Simulation summary

## c-BAs, Cu atom occupying a B lattice site
DD-RSH-CAM results
distance from the Cu atom to its nearest neighbour, As (charge +1): 2.23 Å
displacement of the Cu atom from the lattice site (charge +1): 0.06 Å
distance from the Cu atom to its nearest neighbour, As (charge 0): 2.22 Å
displacement of the Cu atom from the lattice site (charge 0): 0.04 Å
distance from the Cu atom to its nearest neighbour, As (charge -1): 2.21 Å
displacement of the Cu atom from the lattice site (charge -1): 0.04 Å

## zinc-blende InAs (F-43m), Cu on In's site
HSE06 results
remark: this charge state isn't settled
distance from the Cu atom to its nearest neighbour, As (charge -1): 2.40 Å
displacement of the Cu atom from the lattice site (charge -1): 0.04 Å